Q: What does PBE give for moissanite-6H (SiC) (P63mc (form 2) before relaxation) (remark: doubtful: it includes the strain energy of another functional's geometry)?
A: The E − EZB is -0.12 meV/atom.

Task: estimate the r²SCAN result for Al2ZnO4 spinel (space group Fd-3m, No. 227).
Answer: calculated E_gap 4.78 eV